Task: estimate the r2SCAN-D4//ωB97X-D3(BJ) result for the gas-phase dissociative ionization e⁻ + SnClBr → SnBr + Cl⁺ + 2 e⁻ (remark: not checked against measurements).
Answer: thermodynamic threshold (T = 0 K) 16.96 eV

Task: estimate the r2SCAN-D4//ωB97X-D3(BJ) result for the gas-phase ion-pair formation e⁻ + Se(iPr)Cl → SeCl⁻ + iPr⁺ + e⁻ (remark: not checked against measurements).
Answer: thermodynamic threshold (T = 0 K) 7.41 eV

Q: What does B2GP-PLYP-D3(BJ)//ωB97X-D3(BJ) give for the gas-phase dissociative ionization e⁻ + AlCl2(OiPr) → AlCl(OiPr)⁺ (rearranged) + Cl + 2 e⁻ (remark: not checked against measurements)?
A: The thermodynamic threshold (T = 0 K) is 12.07 eV.

Q: What does CCSD(T)//ωB97X-D3(BJ) give for the polar dissociation of an isolated V(O)H2 molecule by electron impact to isomerized VH2⁺ and O⁻ (remark: not checked against measurements; some of this molecule's thresholds have a large triples correction)?
A: The thermodynamic threshold (T = 0 K) is 12.15 eV.

Task: estimate the ωB97M-V//ωB97X-D3(BJ) result for dissociative electron ionisation of an isolated HfOCl2 molecule giving neutral HfOCl, Cl⁺ and 2 outgoing electrons (remark: not checked against measurements).
Answer: thermodynamic threshold (T = 0 K) 18.02 eV

Task: estimate the B2GP-PLYP-D3(BJ)//ωB97X-D3(BJ) result for the gas-phase dissociative electron attachment e⁻ + ScCl3 → ScCl2⁻ + Cl (remark: not checked against measurements).
Answer: thermodynamic threshold (T = 0 K) 3.68 eV

Task: estimate the r2SCAN-D4//ωB97X-D3(BJ) result for the gas-phase electron-impact dissociative ionization e + GeFBr3 → GeBr3⁺ + F + 2e (remark: not checked against measurements).
Answer: thermodynamic threshold (T = 0 K) 13.04 eV

Q: What does CCSD(T)//ωB97X-D3(BJ) give for the gas-phase electron-impact dissociative ionization e + RhBr(CO) → Rh(CO)⁺ + Br + 2e (remark: not checked against measurements)?
A: The thermodynamic threshold (T = 0 K) is 10.62 eV.